Calculations on Ca₂Sc₃S₆ [C2/m] with DFT-r2SCAN yield an enthalpy of formation of -2.3 eV atom⁻¹. Calculations on Zr₆Co₂In [Immm] with DFT-r2SCAN yield a bulk resistivity times mean free path along the axis where the product is largest of 35.5 ×10⁻¹⁶ Ω m².